Simulation summary

1. Au6Pd(11-23) surface (space group R-3m): PBEsol surface energy 1.29 J/m2
2. Cu3ErS3 (space group R-3): HSE06 volume 17.6 Å³/atom